First-principles data

Task: estimate the HSE06 ΔSCF on r²SCAN geometries result for As on Si's site next to Ge on Si's site in alpha-quartz SiO2 [P3221] (charge -1, atom: Ge with 4 O at 1.72 to 1.75 Å, part of the defect) (remark: such values missed their lab check).
Answer: Ge 2p core-level binding energy shift relative to substitutional Ge on the Si site in charge state 0 -1.15 eV

Q: What does LAK on r²SCAN geometries give for an O atom (bonded to 2 Ga and 1 Zn; 3.51 Å from the defect) at an O vacancy holding two H (charge +2; as one H on metal and a hydroxyl; the missing O was bonded to 2 Ga and 1 Zn; nearest metals Ga at 1.7 Å, Ga at 2.1 Å, Zn at 2.2 Å, Zn at 3.3 Å and Zn at 3.5 Å) in amorphous GaZnO_x (Ga/Zn = 1/1) (remark: such values missed their lab check; a learned potential made the glass)?
A: The ¹⁷O quadrupolar coupling constant C_Q is 4.75 MHz.